Computed values

With HSE06 (relaxed in HSE06), we obtain for chlorine substituting for oxygen in amorphous indium gallium zinc oxide (In:Ga:Zn = 5:1:3) (averaged across sites) (remark: a learned potential made the glass; not checked against measurements; the sites that gave a value needn't be typical) a reaction energy Er for occupying the vacant O site from ½Cl2 (charge state going from +2 to +1, electron chemical potential at the CBM, negative if downhill) of -1.07 eV.
Calculations on chlorine substituting for oxygen in amorphous gallium zinc oxide with Ga:Zn = 5:1 (averaged across sites) with HSE (remark: a learned potential made the glass; not checked against measurements) yield a reaction energy Er for occupying the vacant O site from ½Cl2 (charge state going from 0 to +1, electron chemical potential at the CBM, negative if downhill) of -0.38 eV.
Calculations on fluorine substituting for oxygen in amorphous gallium zinc oxide with Ga:Zn = 1:1 (O site, d(Ga–O) = 1.84, 1.89 Å and d(Zn–O) = 1.91 Å in the defect-free cell) with HSE06 (relaxed in HSE06) (remark: a learned potential made the glass; not checked against measurements; one site in one model; includes a lasting rearrangement of the glass) yield a reaction energy Er for occupying the vacant O site from ½F2 (charge state going from 0 to +1, electron chemical potential at the CBM, negative if downhill) of -3.76 eV and a reaction energy Er for occupying the vacant O site from ½F2 (charge state going from +2 to +1, electron chemical potential at the CBM, negative if downhill) of -5.24 eV.